{"compound": "YKO₂(112̄0) surface", "space_group": "P6₃/mmc, hexagonal", "system": "5.1 Å thin film", "method": "TM", "ionization energy [eV]": 2.98}
{"compound": "Sn₂VS₄Se₂", "space_group": "C2/m, monoclinic", "system": "2D sheet, 2-layer", "method": "BEEF-vdW", "ionization energy [eV]": 6.21}
{"compound": "PtNi₂F₈(001) surface", "space_group": "C2/m, monoclinic", "system": "4.2 Å thin film", "method": "GAM", "remark": "not the ground state", "ionization energy [eV]": 6.84}
{"compound": "Mo₄S₅Se₂Te", "space_group": "Pm, monoclinic", "system": "2D sheet, layer number N = 1", "method": "HSE06+D3", "remark": "doubtful", "ionization energy [eV]": 5.68}
{"compound": "Mo₂S₂SeTe", "space_group": "Pm, monoclinic", "system": "2D sheet, layer number N = 1", "method": "r²SCAN+D3(BJ)", "remark": "doubtful", "ionization energy [eV]": 5.26}
{"compound": "cadmium oxide (CdO)", "system": "(101̄0)-cut slab, film thickness ~13 Å", "method": "TASK", "ionization energy [eV]": 5.42}
{"compound": "SrLiP(112̄0) surface", "space_group": "P6̄m2, hexagonal", "system": "8.5 Å thin film", "method": "HSE06", "ionization energy [eV]": 3.16}
{"compound": "ZrBrCl", "system": "neutral Br on the Cl site (Br_Cl) in a sheet, 36-site supercell", "method": "HSE06", "ionization energy [eV]": 4.77}
{"compound": "TlAuS₂(100) surface", "space_group": "P4/mbm, tetragonal", "system": "14.8 Å thin film", "method": "vdW-DF-cx", "ionization energy [eV]": 5.23}
{"compound": "BaSI(010) surface", "space_group": "C2/m, monoclinic", "system": "6.4 Å thin film", "method": "r2SCAN", "ionization energy [eV]": 4.75}
{"compound": "6H-lead iodide", "space_group": "P3m1, trigonal", "system": "2D sheet, layer number N = 1", "method": "PBE0@PBE", "ionization energy [eV]": 7.24}
{"compound": "PtSe₂Br₂", "space_group": "C2/m, monoclinic", "system": "2D sheet, layer number N = 1", "method": "r²SCAN+rVV10", "ionization energy [eV]": 6.23}
{"compound": "InCuY₄(010) surface", "space_group": "P2₁/m, monoclinic", "system": "3.5 Å thin film", "method": "r²SCAN+SOC", "ionization energy [eV]": 2.78}
{"compound": "Al₃InPAs₃(112̄0) surface", "space_group": "P3m1, trigonal", "system": "4.0 Å thin film", "method": "N12", "ionization energy [eV]": 5.40}
{"compound": "TiCl2", "space_group": "R3m", "system": "sheet, 4 layers", "method": "HSE06+D3(BJ)", "remark": "doubtful", "ionization energy [eV]": 4.51}
{"compound": "Fr2MgF4", "space_group": "I4/mmm", "system": "(100) surface, 10.5 Å film", "method": "r2SCAN", "ionization energy [eV]": 6.03}